crystal & space group & functional & result \\
\hline
barium gallium antimonide (Ba6Ga2Sb) & Immm & r²SCAN & calculated band gap with SOC 0.00 eV \\
Ni2SnAs & Pmmn & r²SCAN & reflectance at 450 nm 43 %; reflectance at 550 nm 53 %; reflectance at 633 nm 60 %; reflectance at 650 nm 60 % \\